## cubic Y2O3 (Ia-3), N on O's site next to a vacancy of O, charge +2, spin 1/2, about C1 symmetry, nucleus: Y with 4 O at 2.16 to 2.24 Å and 1 N at 2.21 Å, 2.21 Å from the atom with the most spin
HSE06 hybrid DFT results
remark: the isotropic part lacks core polarization
isotropic ⁸⁹Y hyperfine coupling a: -27.4 MHz
axial ⁸⁹Y hyperfine coupling b (A∥ = a + 2b): -7.63 MHz

## baddeleyite-type hafnium oxide, Y(Hf)-Y(Hf), charge -1, spin 1/2, about C1 symmetry, nucleus: Y with 7 O at 2.17 to 2.34 Å, part of the defect, 2.33 Å from the atom with the most spin
DD-PBE0 on HSE06 geometries results
remark: a lower, rearranged state exists; the isotropic part lacks core polarization
isotropic ⁸⁹Y hyperfine coupling a: 4.11 MHz
axial ⁸⁹Y hyperfine coupling b (A∥ = a + 2b): 0.13 MHz

## hafnium silicate (I4₁/amd), V(O)-Y(Hf), charge 0, spin 1/2, about Cs symmetry, nucleus: Y with 7 O at 2.17 to 2.36 Å, part of the defect, 3.66 Å from the atom with the most spin
r²SCAN on HSE06 geometries results
remark: this charge is never the stable one; the isotropic part lacks core polarization
isotropic ⁸⁹Y hyperfine coupling a: -11.2 MHz
axial ⁸⁹Y hyperfine coupling b (A∥ = a + 2b): -2.83 MHz

## sapphire (alumina), Y(Al)-C(O), charge -1, spin 1/2, about C1 symmetry, nucleus: Y with 5 O at 2.07 to 2.29 Å and 1 C at 2.20 Å, part of the defect, 2.2 Å from the atom with the most spin
PBEsol on HSE06 geometries results
remark: the isotropic part lacks core polarization
isotropic ⁸⁹Y hyperfine coupling a: -87.9 MHz
axial ⁸⁹Y hyperfine coupling b (A∥ = a + 2b): -11.4 MHz

## anatase titanium dioxide (I4₁/amd), Y(Ti)-F(O), charge +1, spin 1/2, about C2v symmetry, nucleus: Y with 5 O at 2.14 to 2.33 Å and 1 F at 2.22 Å, part of the defect, 2.33 Å from the atom with the most spin
PBEsol on HSE06 geometries results
remark: a lower, rearranged state exists; the isotropic part lacks core polarization
isotropic ⁸⁹Y hyperfine coupling a: 4.29 MHz
axial ⁸⁹Y hyperfine coupling b (A∥ = a + 2b): -0.37 MHz

## wurtzite AlN (P63mc), Y on Al's site next to Y on Al's site, charge -1, spin 1/2, about Cs symmetry, nucleus: Y with 5 N at 2.15 to 3.03 Å, part of the defect and with the most spin, mean of 2 alike
r²SCAN on HSE06 geometries results
remark: hardly checked against measurements for such a metal; the orbital term is left out, and may be large; the isotropic part lacks core polarization
isotropic ⁸⁹Y hyperfine coupling a: -44.3 MHz
axial ⁸⁹Y hyperfine coupling b (A∥ = a + 2b): -11.3 MHz

## ZrSiO4 (I41/amd), Al on Si's site next to Y on Zr's site, charge -1, spin 1/2, about Cs symmetry, nucleus: Y with 8 O at 2.18 to 2.41 Å, part of the defect, 2.3 Å from the atom with the most spin
r²SCAN on HSE06 geometries results
remark: the isotropic part lacks core polarization
isotropic ⁸⁹Y hyperfine coupling a: 4.75 MHz
axial ⁸⁹Y hyperfine coupling b (A∥ = a + 2b): 0.22 MHz

## ordered Hf₀.₅Zr₀.₅O₂ (Pc), Y(Hf) center, polar orthorhombic phase, Hf and Zr in alternate (001) planes, charge +1, spin 1, about C1 symmetry, nucleus: Y with 7 O at 2.15 to 2.40 Å, part of the defect, 4.63 Å from the atom with the most spin
r²SCAN on HSE06 geometries results
remark: a lower, rearranged state exists; the defect's images may have set the spin's place; the isotropic part lacks core polarization
isotropic ⁸⁹Y hyperfine coupling a: -1.09 MHz
axial ⁸⁹Y hyperfine coupling b (A∥ = a + 2b): -0.57 MHz

## hexagonal lanthanum oxide, Y(La) center, charge +1, spin 1/2, about C1 symmetry, nucleus: Y with 7 O at 2.19 to 2.92 Å, part of the defect, 2.92 Å from the atom with the most spin
HSE06 hybrid DFT results
remark: the isotropic part lacks core polarization
isotropic ⁸⁹Y hyperfine coupling a: 5.55 MHz
axial ⁸⁹Y hyperfine coupling b (A∥ = a + 2b): -0.32 MHz